According to RPBE//rev-vdW-DF2, MoO2Br2 adsorbed on Mo(321) precovered with 16.2 B per nm² (1.11 nm² cell) (remark: the same calculation in rev-vdW-DF2 missed its lab check on clean surfaces; it may split as it lands; an adsorbed state may be short-lived; the search may have missed a lower arrangement of the layer) has a change in adsorption energy relative to the clean surface (positive = weaker binding) of 2.49 eV.

At the r2SCAN on HSE06 geometries level, the Zn_Si-Crᵢ complex in diamond cubic elemental silicon (Fd-3m) (charge +1, spin 3/2, about C3v symmetry, nucleus: Si with 4 Si at 2.35 to 2.37 Å, 6.03 Å from the atom with the most spin, mean of 6 alike) (remark: may be spin-contaminated) shows an atomic spin population (Voronoi partitioning) of -0.016 electrons.

At the r2SCAN+rVV10 level, EtSH adsorbed on bare α-Al2O3(1-102) (not dissociated, surface concentration 0.82E14 cm-2) (remark: at best metastable, as a reacted form is lower in r2SCAN+rVV10) shows a distortion energy of the surface on adsorption of 0.28 eV, a deformation energy of the adsorbate of 0.10 eV, an interaction energy between the distorted adsorbate and distorted surface of -1.69 eV and an E_c^nl contribution to E_ads of -0.34 eV.

According to RPBE-D3//r2SCAN+rVV10, NF₃ on unpassivated MgO(100) (not dissociated, surface concentration 0.71E14 cm-2) (remark: not checked against measurements; at best metastable, as a reacted form is lower in r2SCAN+rVV10) has a ΔE_ads (negative means binding) of -0.19 eV.